DFT results

CaNbPd6 (space group P4/mmm), neutral Pd vacancy (next to 4 Nb and 8 Pd), 32-atom cell; DFT-PBEsol (remark: doubtful); electronic DOS in a window of about ±0.4 eV centered on the Fermi energy 0.393 states/eV per atom
AgBGeO4 (space group No. 82); DFT-r2SCAN; theoretical lowest direct bandgap 2.619 eV
Au3CuMg4 (space group No. 166), (11-20) face, 11.4 Å thin film; DFT-HSE06; electronic DOS in a window of about ±0.2 eV centered on the Fermi energy 0.285 states/eV per atom
BaIrP (space group Cmce), (001) surface, 3.8 Å film; DFT-HSE06; EA 3.63 eV